r2SCAN predicts that V$_2$Sc (P6/mmm) has an elastic Debye temperature of 419.1 K.